Computed values

compound; symmetry; functional; formation energy from the elements [eV per atom]
Zr5C4O; R-3m; r2SCAN; -1.4